At the TPSS level, iridium dinitride (Pnnm, #58) shows an electronic density of states near the Fermi level (within about 0.2 eV) of 0.374 states/eV per atom.

According to PET-OMat-S (machine-learned potential), ordered PbS0.2Te0.8 (R-3m, #166) (+1.5% (11-20) biaxial strain) has an E(ε) − E(0) of 3.055 meV/atom and a direction-averaged in-plane stress σip (positive for tension) of 0.924 GPa.

According to HSE06, YPdSb2 (P4/nmm, #129) has a computed energy band gap of 0.00 eV.

At the TM level, Sc6Ru3Rh2 (Immm, #71) (remark: doubtful: it includes the strain energy of another functional's geometry) shows a formation energy from the elements of -0.56 eV atom⁻¹.